Calculated properties

[GGA-PBEsol] Ge2STe (Cm, no. 8): lowest zone-center optical phonon frequency (negative if imaginary) = 61.67 cm⁻¹
[GGA-PBEsol] Al2InAs3 (Imm2, no. 44), -2.4% biaxial strain in the (001) plane: lowest zone-center optical phonon frequency (negative if imaginary) = 60.48 cm⁻¹, mean κ_lat (T = 300 K) = 18.81 W/m·K, lattice thermal conductivity (κxx + κyy + κzz)/3 at 300 K with one isotope per element = 18.83 W/m·K
[GGA-PBEsol] GaIn4Sb5 (Imm2, no. 44), -1.2% biaxial strain in the (001) plane: lowest zone-center optical phonon frequency (negative if imaginary) = 33.63 cm⁻¹
[HSE06 hybrid DFT] α′-InAg3: lowest zone-center optical phonon frequency (negative if imaginary) = 91.11 cm⁻¹
[GGA-PBEsol] Ba2RuZnO6 (Fm-3m), +1% uniaxial strain along [111] (remark: not the ground state): lowest zone-center optical phonon frequency (negative if imaginary) = 111.3 cm⁻¹
[r2SCAN meta-GGA] ZrTi2AlIn2 (I4/mmm): lowest zone-center optical phonon frequency (negative if imaginary) = 78.64 cm⁻¹
[GGA-PBEsol] Ni2Y2Te (P-6m2, no. 187), -1% biaxial strain in the (0001) plane: lowest zone-center optical phonon frequency (negative if imaginary) = 89.34 cm⁻¹
[GGA-PBEsol] AgPt4 (I4/m, no. 87): lowest zone-center optical phonon frequency (negative if imaginary) = 105.4 cm⁻¹
[r2SCAN meta-GGA] B2 AlRu, +1.5% biaxial strain in the (110) plane, other dimensions held: lowest zone-center optical phonon frequency (negative if imaginary) = 294.6 cm⁻¹
[HSE06 hybrid DFT] Na2Ca2SbBi (P4mm, no. 99): lowest zone-center optical phonon frequency (negative if imaginary) = -46.10 cm⁻¹
[r2SCAN meta-GGA] MgCa2S3 (P-3m1, no. 164): lowest zone-center optical phonon frequency (negative if imaginary) = 128.2 cm⁻¹, mean κ_lat (T = 300 K) = 9.093 W/m·K, phonon thermal conductivity perpendicular to the c-axis at 300 K = 8.351 W/m·K, lattice thermal conductivity in the c direction at 300 K = 10.58 W/m·K, lattice thermal conductivity (κxx + κyy + κzz)/3 at 300 K with one isotope per element = 9.418 W/m·K
[r2SCAN meta-GGA] HgZnZr2Sc8 (I4/mmm, no. 139): lowest zone-center optical phonon frequency (negative if imaginary) = 60.21 cm⁻¹